Simulation summary

monoclinic HfO2 (space group P21/c), interstitial N, net spin 1 μB at charge +2 and 0 μB at charge +1 by DD-r2SCAN (remark: the host also self-traps holes; from an extrapolated curve; such barriers missed their lab check, and real ones can be far lower) => classical hole trapping barrier from configuration-coordinate potential energy curves, defect charge +1 before capture 0.07 eV